{"formula": "Al1 Co3 Mn2", "sg": "Cmmm, No. 65", "case": "(100)-oriented surface", "xc": "DFT (r2SCAN)", "E_surf [J/m2]": 2.42}
{"formula": "Mg3 Tl1 Y4", "sg": "R-3m, No. 166", "case": "(11-23)-oriented surface", "xc": "DFT (r2SCAN)", "work function φ [eV]": 3.33}
{"formula": "Al1 Dy4 Ni1", "sg": "F-43m, No. 216", "case": "(111)-oriented surface, no spin", "xc": "DFT (r2SCAN)", "E_surf [J/m2]": 1.21}
{"formula": "Ni2 Sc2 Si3", "sg": "Cmcm, No. 63", "case": "(010)-oriented surface, no spin", "xc": "DFT (r2SCAN)", "work function φ [eV]": 4.38}